First-principles data

MgPd8Pt2 [C2/m] by DFT (r2SCAN) -> nearest-neighbour Mg–Pd distance 2.74 angstrom, minimum Pd–Pd interatomic distance 2.75 angstrom, nearest-neighbour Pd–Pt distance 2.76 angstrom
orthorhombic SrAg2Ta2O7 [Immm, no. 71] by DFT (r2SCAN) -> nearest-neighbour Ta–O distance 1.90 angstrom, nearest-neighbour Ag–O distance 2.35 angstrom, nearest-neighbour Sr–O distance 2.72 angstrom
triclinic C34H26F2N10O4Pd [P-1, no. 2] by r²SCAN+rVV10 -> nearest-neighbour C–H distance 1.08 angstrom, nearest-neighbour O–N distance 1.23 angstrom, minimum N–N interatomic distance 1.28 angstrom, nearest-neighbour C–N distance 1.34 angstrom, nearest-neighbour C–F distance 1.35 angstrom, nearest-neighbour Pd–N distance 2.03 angstrom
triclinic C10H8N2OS2 [P-1, no. 2] by r²SCAN+rVV10 -> nearest-neighbour C–H distance 1.08 angstrom, nearest-neighbour C–O distance 1.23 angstrom, minimum N–N interatomic distance 1.27 angstrom, nearest-neighbour C–N distance 1.36 angstrom, minimum C–C interatomic distance 1.39 angstrom, nearest-neighbour C–S distance 1.69 angstrom
orthorhombic CsMg2P3O10 [Pbcn, no. 60] by DFT (r2SCAN) -> nearest-neighbour P–O distance 1.49 angstrom, nearest-neighbour Mg–O distance 1.95 angstrom, nearest-neighbour Cs–O distance 3.28 angstrom
NaSbTeO6 [P-31c] by DFT (r2SCAN) -> nearest-neighbour Te–O distance 1.94 angstrom, nearest-neighbour Sb–O distance 2.00 angstrom, nearest-neighbour Na–O distance 2.45 angstrom
Mn2CoB2 [P4/mbm] by DFT (r2SCAN) -> minimum B–B interatomic distance 1.79 angstrom, nearest-neighbour Co–B distance 2.21 angstrom, nearest-neighbour Mn–B distance 2.22 angstrom
monoclinic Mg3Ag4Ga4 [C2/m, no. 12] by DFT (r2SCAN) -> minimum Ga–Ga interatomic distance 2.54 angstrom, nearest-neighbour Ag–Ga distance 2.59 angstrom, nearest-neighbour Mg–Ag distance 2.97 angstrom, nearest-neighbour Mg–Ga distance 3.01 angstrom
tetragonal Pu2RuAg [P4/mmm, no. 123] by DFT (r2SCAN) -> nearest-neighbour Pu–Ru distance 2.94 angstrom, nearest-neighbour Pu–Ag distance 3.25 angstrom
orthorhombic V6MoIr [Amm2, no. 38] by DFT (r2SCAN) -> minimum V–V interatomic distance 2.56 angstrom, nearest-neighbour V–Ir distance 2.57 angstrom, nearest-neighbour V–Mo distance 2.57 angstrom
triclinic Li6CuB4O10 [P-1, no. 2] by r²SCAN+U -> nearest-neighbour B–O distance 1.34 angstrom, nearest-neighbour Li–O distance 1.87 angstrom, nearest-neighbour Cu–O distance 1.90 angstrom
Ba3Mn2WO9 [P-3m1] by r²SCAN+U -> nearest-neighbour W–O distance 1.93 angstrom, nearest-neighbour Mn–O distance 1.97 angstrom, nearest-neighbour Ba–O distance 2.81 angstrom
monoclinic Ni5Si2 [C2/c, no. 15] by DFT (r2SCAN) -> nearest-neighbour Ni–Si distance 2.26 angstrom
MgHfPtZn [F-43m] by DFT (r2SCAN) -> nearest-neighbour Hf–Pt distance 2.80 angstrom, nearest-neighbour Mg–Pt distance 2.80 angstrom, nearest-neighbour Mg–Zn distance 2.80 angstrom
monoclinic SrGeS2 [C2/m, no. 12] by r²SCAN+rVV10 -> nearest-neighbour Ge–S distance 2.21 angstrom, nearest-neighbour Sr–S distance 2.95 angstrom
trigonal BaLa2Se3 [P-3m1, no. 164] by r²SCAN+rVV10 -> nearest-neighbour La–Se distance 3.04 angstrom, nearest-neighbour Ba–Se distance 3.24 angstrom
triclinic C28H28Br2N4O10Zn [P-1, no. 2] by r²SCAN+rVV10 -> nearest-neighbour C–Br distance 1.90 angstrom, nearest-neighbour Zn–O distance 2.10 angstrom
tetragonal SrGdFe4C4 [P4/mmm, no. 123] by DFT (r2SCAN) -> nearest-neighbour Fe–C distance 1.91 angstrom, nearest-neighbour Gd–C distance 2.91 angstrom, nearest-neighbour Sr–C distance 3.07 angstrom
Rb3UI2Cl6 [C2/m] by r²SCAN+U -> nearest-neighbour U–Cl distance 2.52 angstrom, nearest-neighbour Rb–Cl distance 3.38 angstrom, nearest-neighbour Rb–I distance 3.55 angstrom
Yb4Ge3Si [Pmm2] by DFT (r2SCAN) -> nearest-neighbour Ge–Si distance 2.53 angstrom, minimum Ge–Ge interatomic distance 2.59 angstrom, nearest-neighbour Yb–Ge distance 2.99 angstrom
tetragonal Sr2La4Bi3N2 [I4/mmm, no. 139] by r²SCAN+rVV10 -> nearest-neighbour La–N distance 2.52 angstrom, nearest-neighbour Sr–N distance 2.58 angstrom, nearest-neighbour La–Bi distance 3.39 angstrom, nearest-neighbour Sr–Bi distance 3.45 angstrom
orthorhombic Bi2HfF11 [Ibam, no. 72] by DFT (r2SCAN) -> nearest-neighbour Hf–F distance 2.08 angstrom, nearest-neighbour Bi–F distance 2.11 angstrom
NiCuZn2 [P4/mmm] by DFT (r2SCAN) -> nearest-neighbour Cu–Zn distance 2.53 angstrom, nearest-neighbour Ni–Zn distance 2.53 angstrom
CaSc3Pd8 [R3m] by DFT (r2SCAN) -> minimum Pd–Pd interatomic distance 2.62 angstrom, nearest-neighbour Sc–Pd distance 3.02 angstrom, nearest-neighbour Ca–Pd distance 3.11 angstrom
V3W3Al2 [R32] by DFT (r2SCAN) -> nearest-neighbour V–W distance 2.44 angstrom, nearest-neighbour V–Al distance 2.71 angstrom
hexagonal ZrCo5Si3 [P6_3/m, no. 176] by DFT (r2SCAN) -> nearest-neighbour Co–Si distance 2.21 angstrom, nearest-neighbour Zr–Si distance 2.80 angstrom
trigonal HfV3Ga2N2 [P3m1, no. 156] by DFT (r2SCAN) -> nearest-neighbour V–N distance 2.01 angstrom, nearest-neighbour Hf–N distance 2.20 angstrom, nearest-neighbour V–Ga distance 2.69 angstrom
tetragonal MgTiPdIn [P4mm, no. 99] by DFT (r2SCAN) -> nearest-neighbour Ti–Pd distance 2.72 angstrom, nearest-neighbour Mg–Pd distance 2.74 angstrom, nearest-neighbour Ti–In distance 3.02 angstrom
tetragonal Ca2Ir4ZnGe3 [P-4m2, no. 115] by DFT (r2SCAN) -> nearest-neighbour Ir–Ge distance 2.43 angstrom, nearest-neighbour Ir–Zn distance 2.50 angstrom, nearest-neighbour Ca–Ir distance 3.18 angstrom
Bi2Te3 [R-3c] by r²SCAN+rVV10 -> nearest-neighbour Bi–Te distance 3.12 angstrom
tetragonal CaIr2Sn2 [P4/nmm, no. 129] by DFT (r2SCAN) -> nearest-neighbour Ir–Sn distance 2.60 angstrom, nearest-neighbour Ca–Sn distance 3.34 angstrom
Ag2RhF5 [Cmcm] by DFT (r2SCAN) -> nearest-neighbour Rh–F distance 1.96 angstrom, nearest-neighbour Ag–F distance 2.29 angstrom